According to LDA, a (100)-oriented film of Cu₄Mg₂Ca (ca. 13 Å thick, in the ordered crystal's own setting, outermost Cu sites occupied by Ag) has a workfunction of 4.24 eV. According to rev-vdW-DF2, the (100) facet of Pt₂Mo (No. 71) (9.6 Å thin film) has a workfunction of 4.94 eV. According to LDA, the (110) facet of TiZrSi₄ (No. 51) (7.6 Å thin film) has a workfunction of 4.44 eV. According to r²SCAN, the (101̄1) facet of Rh₃Ti (No. 194) (9.5 Å thin film) has a workfunction of 4.42 eV. At the HSE06 level, P substituting for C in a sheet of Sc4C2F3 (1 in 8) (remark: doubtful) shows a workfunction of 3.34 eV. According to r²SCAN, the (110) facet of PdCo₃Fe₄ (No. 141) (6.1 Å thin film) has a workfunction of 4.87 eV. According to HSE06, the (100) surface of CaLa2As2 (P4/mbm) (12.0 Å film) has a workfunction of 3.12 eV. At the GGA-PBEsol level, the (110) facet of CuIrMg₃ (No. 63) (8.6 Å thin film) shows a workfunction of 3.47 eV. At the r²SCAN level, the (100) facet of NiRuCaSi₂ (No. 119) (4.0 Å thin film) shows a workfunction of 4.22 eV. According to LDA, the (010) facet of SnZn₂As₃ (No. 9) (6.1 Å thin film) (remark: doubtful) has a workfunction of 5.46 eV. According to LDA, the (110) facet of Ag₅Zr (No. 123) (6.2 Å thin film) has a workfunction of 4.22 eV. According to GGA-PBEsol, a (110)-oriented film of Ga₂AuPt (ca. 9 Å thick, in the ordered crystal's own setting, outermost Ga sites occupied by Zn) has a workfunction of 4.34 eV.